Simulation summary

tantalum arsenide Ta3As (space group P1), neutral As self-interstitial (As_i), As-rich environment, 32 atoms per supercell
functional: PBEsol
formation enthalpy: 3.5 eV

Ti6TeSe (space group Pm-3)
functional: HSE06
ΔH_f: -0.4 eV/atom

NaNbO3 (space group R3c), Hg substituting for Na, 1 in 8
functional: SevenNet-0 (machine-learned potential)
substitution energy: 3.5 eV

Si2Se, neutral Se antisite on the Si site (Se_Si) (next to 2 Se and 2 Si) in a sheet, periodic cell with 24 atoms
functional: HSE12s
calculated maximum gap around the Fermi energy: 0.581 eV
calculated energy of the lowest unoccupied state relative to the highest occupied state: 0.581 eV